1. scheelite-type calcium wolframate, sheared by +1.5% between the [001] and [110] axes: r2SCAN calculated energy gap 4.60 eV
2. orthorhombic Hf3Co6Al2In (Immm): r2SCAN calculated energy gap 0.00 eV
3. orthorhombic Pd5Ag3 (Cmmm), uniaxial strain ε = +1.6% along [010]: PBEsol lowest optical phonon frequency at Γ (imaginary shown as negative) 93.65 cm⁻¹
4. monoclinic GaSb3Se3Te3 (Pm): rVV10 atomic volume 30.0 A^3/atom